Calculated properties

According to PET-OMat-S (machine-learned potential), Pt2MgGa [P4/mmm] has a Hill shear modulus of 52.24 GPa, a Hill-averaged Young's modulus of 139.4 GPa, an elastic stiffness constant C11 of 213.7 GPa, an elastic stiffness constant C12 of 83.21 GPa, an elastic stiffness constant C13 of 118.7 GPa and an elastic stiffness constant C33 of 193.9 GPa. At the PBEsol level, LiRhTe2 [P-3m1] (remark: without LO-TO splitting) shows a top zone-centre optical mode of 327 cm^-1.